DFT results

Compound	System	Functional	Interatomic distance between bonded Mo and O atoms [Å]	Shortest Mo-Cl bond distance [Å]	Longest Mo-Cl bond distance [Å]	r(Mo_ads–F_surf) [Å]	Height above the topmost non-hydrogen atom of the adsorbate-free surface [Å]
AlN(10-10), with one F on each top Al and one H on each top N	Mo atom (bonded to 2 O and 2 Cl, and to 2 F of the surface) of intact adsorbed MoO2Cl2, adsorbate coverage of 1.08 per nm²	r2SCAN+rVV10	1.67	2.34	2.35	2.43	2.0